First-principles data

Crystal; Space group; Method; Result
SrHfGe2O7; C2; r2SCAN meta-GGA; "ω_max 909 cm-1; highest LO phonon frequency at Γ 884 cm-1; average phonon frequency 375 cm-1; Debye temperature ΘD based on the mean phonon frequency ⟨ω⟩ 720 K; largest phonon band gap 160 cm-1; ZPE 69.8 meV per atom"
LaYZn2Ge2; P63/mmc; r2SCAN meta-GGA; "electron–phonon coupling constant λ 0.16; Σλ_ν/λ for the three lowest phonon branches (ν = 1–3) 9 %; critical temperature for superconductivity 0.00 K; anisotropic superconducting transition temperature 0.00 K; Sommerfeld constant γ including the electron-phonon factor (1 + λ) 2.7 mJ/(K² mol of formula units); total density of states at EF (spin up + spin down) 0.17 per eV per atom"